[MEAM (force field)] hexagonal NiCu (P-6m2), (0001) biaxial strain, ε = -3%: E_strained − E_unstrained = 26.51 meV atom⁻¹, mean in-plane stress (negative in compression) = -13.62 GPa
[SevenNet-0 (machine-learned potential)] rhombohedral Zr3O (R32): heat of formation = -1.38 eV per atom
[r2SCAN] NaCl-type ZrS: density of states within about 0.2 eV of the Fermi energy = 0.677 states/eV per atom, mean magnitude of the group velocity on the Fermi surface = 8.090 10⁵ m/s
[PBE] WIrO6 (P4/mmm): heat of formation = -1.31 eV per atom
[PBEsol] trigonal SrBiSbO6 (P312) (remark: without LO-TO splitting): highest optical phonon frequency at Γ = 627 cm⁻¹
[PET-MAD-S 1.6 (machine-learned potential)] Li6MgF8 (Fm-3m), +1% biaxial strain in the (110) plane: E_strained − E_unstrained = 0.753 meV atom⁻¹, mean in-plane stress (negative in compression) = 1.327 GPa
[r2SCAN] cubic In2AgZn (Fm-3m): volume per atom = 21.0 Å^3/atom
[PBEsol] monoclinic GeSi2 (Cm): cell parameter a = 6.742 angstrom, lattice constant b = 11.68 angstrom, cell parameter along the c axis = 6.739 angstrom, mass density = 3.421 g cm⁻³, average nearest-neighbor distance ⟨d_NN⟩ = 2.365 angstrom, conventional unit cell angle β = 109.5 degrees
[PET-MAD-S 1.6 (machine-learned potential)] GePbCSn (Pmm2) (remark: doubtful: it relaxed to a cell whose proportions differ from the given one's by over 8%): heat of formation = 0.77 eV per atom
[PBEsol] VS2, nanosheet (remark: doubtful): density of states within about 0.2 eV of the Fermi energy = 0.751 states/eV per atom, largest single-site spin moment (m_max) = 0.113 Bohr magnetons
[PET-MAD-S 1.6+D3(BJ) (machine-learned potential)] orthorhombic TiTeO4 (Cmmm): volume per atom = 12.1 Å^3/atom
[HSE06@PBE] monoclinic SnSi2O6 (C2): calculated bandgap = 5.10 eV
[GW (G0W0 from PBE)] orthorhombic ZrSiO4 (Cmmm), at the lattice parameters of TiSiO4: calculated minimum direct band gap = 3.061 eV
[HSEsol] rhombohedral GeSb2S4 (R3m): calculated bandgap = 0.35 eV
[r2SCAN] low cristobalite (SiO2) (remark: doubtful: it includes the strain energy of another functional's geometry): heat of formation = -3.05 eV per atom [experiment: formation enthalpy = -909 kJ/mol (α-cristobalite, 298 K)]
[LDA] cubic Ag2VNbO6 (Fm-3m): hole conductivity effective mass (directional harmonic mean) = 1.524 m_e
[PBEsol] Bi2Te3, nanosheet, isotropic in-plane strain of +0.5%: lowest q = 0 optical phonon frequency ν_opt (minus sign if imaginary) = 36.60 cm⁻¹
[PBEsol] tetragonal Y2InPb5 (I4/mmm): density of states within about 0.2 eV of the Fermi energy = 0.571 states/eV per atom
[r2SCAN] PdAuBi8 (C222), -2% biaxial strain in the (100) plane: maximum distance from Au to its first-shell neighbors = 3.072 angstrom, (100) out-of-plane strain = 2.188 %
[PBE0+D3(BJ)-ATM] Ta2O5 (P21/m), on the lattice of V2O5: calculated bandgap = 4.99 eV [experiment: unstrained Ta2O5 (phase not stated): band gap = 3.9 eV]
[PBE+D3(BJ)] rhombohedral PbGePAs (R3m), under 2 GPa pressure (remark: doubtful: the gap is so narrow that the bands may be crossed or inverted): calculated minimum direct band gap = 0.579 eV
[PBE] orthorhombic Ba3HfTi2O9 (Pmm2), (100) biaxial strain, ε = -2.4%: average electron effective mass = 1.09 m_e
[PBE+D3(BJ)] monoclinic VPtTe4 (P2/m): minimum distance from Te to its nearest neighbors = 2.676 angstrom, maximum distance from Te to its first-shell neighbors = 2.739 angstrom
[PBE] tetragonal Ta4NiSi (P4/mcc): net magnetic moment μ = 0.00 Bohr magnetons per atom